Simulation summary

[MACE-MPA-0 (machine-learned potential)] Ni₆CoSi₇ (space group P4/mmm, #123) (remark: without LO-TO splitting): highest Γ-point phonon frequency = 350 cm-1
[HSE06] TaRu₄Au (space group F4̄3m, #216) (remark: without LO-TO splitting): highest Γ-point phonon frequency = 319 cm-1
[HSE06+D3(BJ)] C₂F₆Hg₂O₆S₂ (space group P1̄, #2), pressurized to 6 GPa (remark: without LO-TO splitting): highest Γ-point phonon frequency = 1310 cm-1
[SevenNet-l3i5 (machine-learned potential)] Cd₂HgSSe₂ (space group Cmc2₁, #36) (remark: without LO-TO splitting): highest Γ-point phonon frequency = 251 cm-1
[SevenNet-l3i5 (machine-learned potential)] Sc₂NO (space group R3̄m, #166) (remark: without LO-TO splitting): highest Γ-point phonon frequency = 476 cm-1
[HSE06] Pt4Cd3Al (space group I4/mmm) (remark: without LO-TO splitting): highest Γ-point phonon frequency = 247 cm-1
[MACE-MPA-0 (machine-learned potential)] SnGeGa4Se8 (space group R3m) (remark: without LO-TO splitting): highest Γ-point phonon frequency = 171 cm-1
[PET-OMat-S (machine-learned potential)] B₂Al₃P₅ (space group R3m, #160) (remark: without LO-TO splitting): highest Γ-point phonon frequency = 706 cm-1
[PET-MAD-S 1.6 (machine-learned potential)] Sr₃Li₄Si₂ (space group C2/m, #12) (remark: doubtful: it relaxed to a cell whose proportions differ from the given one's by over 8%; without LO-TO splitting): highest Γ-point phonon frequency = 367 cm-1
[SevenNet-l3i5 (machine-learned potential)] Co₅PdPt₂ (space group R3m, #160) (remark: without LO-TO splitting): highest Γ-point phonon frequency = 274 cm-1
[PBEsol] Mn5Ga6 (space group Immm) (remark: without LO-TO splitting): highest Γ-point phonon frequency = 276 cm-1
[PET-OMAD-S (machine-learned potential)] Sr₃In₂Ge₄ (space group C2/m, #12) (remark: without LO-TO splitting): highest Γ-point phonon frequency = 192 cm-1
[PET-OMat-S (machine-learned potential)] Ir3Au (space group R-3m) (remark: without LO-TO splitting): highest Γ-point phonon frequency = 194 cm-1
[PET-OMat-S (machine-learned potential)] La₃RuIn (space group Fmmm, #69) (remark: without LO-TO splitting): highest Γ-point phonon frequency = 154 cm-1
[r2SCAN+D3(BJ)] C₁₃H₁₂N₂O₂ (space group P1̄, #2), pressurized to 3 GPa (remark: without LO-TO splitting): highest Γ-point phonon frequency = 3242 cm-1
[PET-OMat-S (machine-learned potential)] MnPt6In (space group P4/mmm) (remark: without LO-TO splitting): highest Γ-point phonon frequency = 200 cm-1
[MACE-MPA-0 (machine-learned potential)] Pb4SnS3Se2 (space group I4/mmm) (remark: without LO-TO splitting): highest Γ-point phonon frequency = 245 cm-1
[LDA] GeC (space group P6₃/mmc, #194), -1.2% uniaxial strain parallel to [0001] (remark: without LO-TO splitting): highest Γ-point phonon frequency = 893 cm-1
[MACE-MPA-0 (machine-learned potential)] Rb3CoH6 (space group Fm-3m) (remark: without LO-TO splitting): highest Γ-point phonon frequency = 1823 cm-1
[LC-ωPBE] Li₂BaCrO₄ (space group I4̄2m, #121) (remark: without LO-TO splitting): highest Γ-point phonon frequency = 774 cm-1
[MACE-MPA-0 (machine-learned potential)] Pd₂AuCuSn₄ (space group P3̄m1, #164) (remark: without LO-TO splitting): highest Γ-point phonon frequency = 197 cm-1
[PBEsol] HfFe4Cu (space group F-43m) (remark: without LO-TO splitting): highest Γ-point phonon frequency = 366 cm-1
[PBEsol] NiFe₈Pt₃ (space group P2/m, #10) (remark: without LO-TO splitting): highest Γ-point phonon frequency = 284 cm-1
[PET-OMat-S (machine-learned potential)] HgCdSSe (space group P3m1, #156) (remark: without LO-TO splitting): highest Γ-point phonon frequency = 263 cm-1
[PET-MAD-S 1.6 (machine-learned potential)] HgZn₃S₂Te₂ (space group R3m, #160) (remark: without LO-TO splitting): highest Γ-point phonon frequency = 320 cm-1
[r2SCAN+D3(BJ)] C₁₀H₆Tl₂F₄N₄ (space group C2/m, #12), pressurized to 4 GPa (remark: without LO-TO splitting): highest Γ-point phonon frequency = 3301 cm-1
[MACE-MPA-0 (machine-learned potential)] Fe₇Al (space group I4/mmm, #139) (remark: without LO-TO splitting): highest Γ-point phonon frequency = 333 cm-1
[MACE-MPA-0 (machine-learned potential)] Sr₅Bi₂OSe (space group P4/mmm, #123) (remark: without LO-TO splitting): highest Γ-point phonon frequency = 270 cm-1
[MACE-MPA-0 (machine-learned potential)] Sr₃Ta₂ZrO₉ (space group P3̄m1, #164) (remark: without LO-TO splitting): highest Γ-point phonon frequency = 695 cm-1
[PET-OMat-S (machine-learned potential)] Fe₂CoNi₄ (space group Imm2, #44) (remark: without LO-TO splitting): highest Γ-point phonon frequency = 273 cm-1
[MACE-MPA-0 (machine-learned potential)] TaW₅Mo (space group Fmm2, #42) (remark: without LO-TO splitting): highest Γ-point phonon frequency = 220 cm-1
[HSE06] Zr6ZnBi2 (space group P-62m) (remark: without LO-TO splitting): highest Γ-point phonon frequency = 256 cm-1